Simulation summary

formula, space group, system, functional, E_surf [J m-2]
Zn4Au, "I4/m, no. 87", (301) surface, DFT-r2SCAN, 0.84